Computed values

rev-vdW-DF2 run on reaction Mo((CH3)3CN)2(N(CH3)2)2* → Mo((CH3)3CN)2(CH3NCH2)(N(CH3)2)* + H* on Mo(110) precovered with 4.6 O per nm², 1.75 nm² cell (remark: this method missed its lab check on clean surfaces' barriers) finished: energy barrier for the surface reaction from the adsorbed initial state = 0.44 eV, transition-state energy referenced to the vapour-phase reactant = -3.65 eV, difference in gas-referenced transition-state energy between the covered and clean surfaces (covered − clean) = 0.61 eV